First-principles data

1. Si at the Σ5 (001) twist grain boundary in bcc W, one solute atom per 1.00 nm²: r²SCAN (remark: this method missed its lab check) solute segregation energy to the lowest-energy site from a substitutional site in bulk W (negative if bound) -1.63 eV